clean Mo(110), surface Mo atom (bonded to H and 10 Mo, and to C of the adsorbate; level with the adsorbate-free surface's top heavy atom; one of 2 alike) beside intact adsorbed (2,4-dimethylpentadienyl)(ethylcyclopentadienyl)ruthenium, surface concentration Γ = 0.89 nm⁻² | r2SCAN on r2SCAN+rVV10 geometries (remark: partly dissociated, with a bond stretched by over 18%) | Bader charge of Mo (ground state): 0.09 e | Bader charge of Mo (with the core hole, counting its charge): -0.34 e